DFT results

Ta2Ti3Ge in R-3m, keeping the Ta2V3Ge lattice by r2SCAN -> DOS within ~0.2 eV of EF 1.041 states/eV per atom, isotropically averaged Drude plasma energy 3.158 eV, Drude plasma frequency for light polarized in the basal plane 3.199 eV, ωp ∥ c 3.077 eV, mean ρ0 × λ over crystal directions 13.40 10⁻¹⁶ Ω m², bulk resistivity × MFP, basal plane 12.88 10⁻¹⁶ Ω m²
BaLa2O2 in I4/mmm, on the lattice of BaY2O2 by r2SCAN -> DOS within ~0.2 eV of EF 1.011 states/eV per atom, isotropically averaged Drude plasma energy 1.652 eV, Drude plasma frequency for light polarized in the basal plane 1.693 eV, ωp ∥ c 1.565 eV, mean ρ0 × λ over crystal directions 39.17 10⁻¹⁶ Ω m², bulk resistivity × MFP, basal plane 37.37 10⁻¹⁶ Ω m²